Computed values

Calculations on the Ir Σ5(210) grain boundary co-doped with B and Hf with VASP (PBEsol) yield an interface separation work (W_sep) of 5.62 J/m2, a GB segregation energy of -1.44 eV per solute and an embrittling potency ΔE_emb of 0.011 eV per solute.
With PBEsol rigid separation, we obtain for TiC on 1.8 nm HfO2 and 0.7 nm SiO2, oxygen plane with 3 N, contact plane with 4 Al, second plane with 2 B an interface separation work (W_sep) of 5.82 J/m2.
With PBEsol rigid separation, we obtain for the HKMG stack (WC gate, 2.3 nm HfO2 HK, 0.7 nm SiO2 IL, O plane containing 3 N) an interface separation work (W_sep) of 7.09 J/m2.
With our DFT code (PBE), we obtain for the type-A NiSi2/Si interface with a doping concentration of 3 × 10²⁰ cm⁻³ an interface separation work (W_sep) of 2.25 J/m2, a Fermi level depth in the slab's bands of 0.00 eV and a log10 of the p-type specific contact resistivity of -8.89 Ω cm².
With our DFT code (PBE), we obtain for B-type CoSi2/Si (2/3 Al in plane 1, doping 3 × 10²⁰ cm⁻³) an interface separation work (W_sep) of 2.81 J/m2, a Fermi level depth in the slab's bands of 0.00 eV, a log10 of the n-type specific contact resistivity of -8.83 Ω cm² and a log10 of the p-type specific contact resistivity of -9.09 Ω cm².
With our DFT code (PBE), we obtain for the Cu Σ5(210) grain boundary co-doped with Ag and O an interface separation work (W_sep) of 1.85 J/m2 and a GB segregation energy of -1.02 eV per solute.
Calculations on the MOS structure with MoC gate, 1.8 nm HfO2 dielectric and 0.7 nm SiO2 interlayer (1 Al in the capping plane, 2 N in the O plane) with DFT-PBEsol yield an interface separation work (W_sep) of 6.19 J/m2.
With our DFT code (PBE), we obtain for the O-doped Cu Σ5(210) grain boundary an interface separation work (W_sep) of 1.94 J/m2, a GB segregation energy of -1.51 eV per solute and a segregation energy for the most loosely bound solute of -1.51 eV.
Calculations on the MOS structure with NbN gate, 2.5 nm HfO2 dielectric and 0.4 nm SiO2 interlayer (3 Sc in the capping plane, 3 N in the O plane) with DFT-PBE yield an interface separation work (W_sep) of 4.30 J/m2.
With DFT-PBE, we obtain for the SiO2(0.7 nm)/HfO2(2.3 nm)/ZrN structure having 1 Ti and 1 Zr in its capping plane, 3 atom(s) missing from its oxygen plane and 4 missing from its contact plane an interface separation work (W_sep) of 8.74 J/m2.
With DFT-PBEsol, we obtain for the HKMG stack (HfN gate, 2.4 nm HfO2 HK, 0.7 nm SiO2 IL, O plane containing 3 N) an interface separation work (W_sep) of 8.54 J/m2.
Calculations on Y3Si5 on Si, 1/3 B in plane 2, doped to 3 × 10²⁰ cm⁻³ with DFT-PBEsol yield an interface separation work (W_sep) of 3.11 J/m2.